First-principles data

Q: What does vdW-DF-cx give for tetragonal LaOI (P4/nmm, no. 129)?
A: The directionally averaged hole effective mass (harmonic mean) is 0.708 mₑ.